First-principles data

Calculations on the Te_{Cl} defect in Cs2TlTiCl6 (R-3) (1 in 18) with HSE yield a theoretical energy gap between occupied and unoccupied states of 2.238 eV, a total magnetization of the cell of 2 Bohr magnetons and a largest local spin magnetic moment μ_spin of 0.878 Bohr magnetons.
Calculations on the Hg_{Al} defect (next to 1 Al and 4 Au) in Ba2Au2Al6Si3 (I4mm) (1 in 12) with HSE yield a N(E) within ~0.4 eV of EF of 0.269 states/eV per atom.
With PET-OMat-S (machine-learned potential), we obtain for MgPd8 (I4/mmm) a B0 of 146 GPa.
Calculations on the Cr_{Te} defect (site 5 of 5) in Ga7Te10 (R32) (1 in 20) with r²SCAN yield a total magnetization of the cell of 4 Bohr magnetons and a largest local spin magnetic moment μ_spin of 4.028 Bohr magnetons.
Calculations on a neutral Al-on-Ni antisite in NiGa2Al (P21/m) (24-atom cell) with GGA-PBEsol yield a N(E) within ~0.4 eV of EF of 0.325 states/eV per atom.
With DFT-LDA, we obtain for a (110) film of MgAg2Cu (about 11 Å thick, with Au for the outermost Ag) a WF of 4.32 eV.
With HSE, we obtain for Sc substituting for Zr (4-fold site) in Zr5Ni4Al (P4/m) (1 in 15) a substitutional energy of -0.26 eV.
Calculations on a neutral Zr vacancy (next to 4 S and 2 Se) in Hf2Zr2S3Se5 (P1) (24-atom cell, from the pure elements) with rVV10 (remark: doubtful: the cell, or its vacuum, may be too small for this result) yield an E_f of 6.58 eV.
With HSE, we obtain for a (110) slab of AgIn2Sn2 (I4mm) (11.5 Å film) a theoretical bandgap energy of 0.00 eV.
Calculations on the Rh_{Zr} defect in cubic zirconium(III) nitride (1 in 16) with r2SCAN+SOC (remark: doubtful: it includes the strain energy of another functional's geometry) yield a substitutional energy of 4.40 eV.
With HSE, we obtain for a (110) slab of TaMn2Ge (Fm-3m) (4.2 Å film) a WF of 4.33 eV.
Calculations on the Ga_{Hg} defect in ordered Cd0.75Hg0.25S0.5Se0.5 (R3m) (1 in 4) with PET-MAD-S 1.6 (machine-learned potential) yield a substitutional energy of -0.92 eV.
With GW (G₀W₀@PBE), we obtain for ordered ZnS0.25Te0.5Se0.25 (Pm) a photon energy at which the absorption coefficient reaches 10 μm⁻¹ of 3.461 eV, a R at 589 nm of 23.94 %, a refractive index at 589 nm of 2.914, a k at 589 nm of 0.080, a refractive index at 193 nm of 2.289 and a k at 193 nm of 2.762.
Calculations on the Ba_{Cs} defect (site 2 of 3) in ordered Cs1.5K0.5S (P-4m2) (1 in 12) with TPSSh yield a theoretical largest eigenvalue gap in the neighborhood of the Fermi level of 2.043 eV, a total magnetization of the cell of 1 Bohr magnetons and a largest local spin magnetic moment μ_spin of 0.006 Bohr magnetons.
Calculations on the C_{N} defect (site 4 of 8) in ordered CrHf0.5Zr0.5N2 (R3m) (4.17% C) with GGA-PBEsol yield a unit-cell parameter a of 3.116 Å, a length of lattice vector c of 57.19 Å, a ⟨dNN⟩ (dopant site, 6-fold coordination) of 2.081 Å and a change in cell volume per atom of -0.083 %.
With r²SCAN, we obtain for Au substituting for Cu in BaCuSn (P63/mmc) (1 in 8) a unit-cell parameter a of 4.529 Å, a length of lattice vector c of 10.29 Å, a ⟨dNN⟩ (dopant site, 3-fold coordination) of 2.747 Å and a change in cell volume per atom of 0.814 %.